[RPBE//r²SCAN+rVV10] α-cristobalite SiO2(101) slab with 4.9 single Si–OH groups per square nanometer of surface, reaction O-SiH3* + MeOH → O-SiH2(OMe)* + H2 (co-reactant's ligand exchange; following O-H* + SiH3(NiPr2) → O-SiH3* + HNiPr2; the grafted Si is bonded to one O of the surface), 1.63 nm² supercell (remark: r2SCAN+rVV10 missed its lab check on barriers; a higher saddle may lie on the way): activation energy from the adsorbed state = 1.51 eV, relative energy of the TS (separated reactants = 0) = 1.25 eV, E(TS) − E(adsorbed products) = 2.11 eV